Computed values

crystal  symmetry  system  method  remark  result  experiment
Ba2PtFeZn6 intermetallic  Fm-3m  under an applied pressure of 4 GPa  LDA  -  electronic DOS in a window of about ±0.2 eV centered on the Fermi energy 0.498 states/eV per atom  -
CoPt2Fe  P4/mmm  -  WC  -  electronic DOS in a window of about ±0.2 eV centered on the Fermi energy 0.917 states/eV per atom; average Fermi velocity 3.603 10⁵ m/s; degree of spin polarisation around EF -56.56 %; maximum local spin moment 2.830 μ_B; orbital moment m_orb of the most strongly magnetic element 0.090 μ_B  -
ZnWO4  P2/c  +2% uniaxial strain along [001]  HSE06  -  computed E_gap 4.46 eV  -
AlBN2  R3m  on the lattice of GaBN2  DSH  -  computed E_gap 5.08 eV  -
PtNiGeSi  Pm  -  r2SCAN  -  electronic DOS in a window of about ±0.2 eV centered on the Fermi energy 0.254 states/eV per atom  -
cubic perovskite BaBiO3  -  -  MACE-MPA-0 (machine-learned potential)  -  compression modulus 113 GPa  BaBiO3 (C2/m): bulk modulus = 157 GPa (high-pressure X-ray diffraction)
Pr2Fe2O3Se2  I4/mmm  -  PBEsol+SOC  -  electronic DOS in a window of about ±0.2 eV centered on the Fermi energy 2.133 states/eV per atom; maximum local spin moment 3.034 μ_B; highest atom-resolved orbital moment mL in absolute value 1.729 μ_B  -
ZrTaSe2Te2  P-3m1  -  r2SCAN+rVV10+SOC  -  formation energy from the elements -0.98 eV atom⁻¹  -
Co2PdPtNi5 intermetallic  P1  -  HSE06  -  computed E_gap 0.00 eV  -
Bi4STe5  Cm  +0.75% shear strain between [010] and [001]  r2SCAN+D3(BJ)  -  electron band mass 0.17 m0  -
cesium bismuth fluoride CsBiF4  C2  -  SCAN+rVV10  doubtful: it includes the strain energy of another functional's geometry  formation energy from the elements -2.70 eV atom⁻¹  -
CuAg3Si2Se6  P1  under an applied pressure of 2 GPa  MS-PBEl  -  computed E_gap 0.43 eV  -
WNb4 intermetallic  C2/m  -  LDA  -  computed E_gap 0.00 eV  -
magnesium mercury sulfide MgHg2S3  Cm  Imm2 site ordering  HSE06  -  density 5.814 g cm⁻³; mean nearest-neighbour distance 2.489 Å  -
magnesium mercury telluride MgHg3Te4  Amm2  -  PET-OMat-S (machine-learned potential)  -  V/N 36.3 Å³/atom  -
Na2CuBi3ZrS8  C2/m  -  PET-OMat-S (machine-learned potential)  -  lowest zone-center optical phonon frequency (negative if imaginary) -77.28 cm-1  -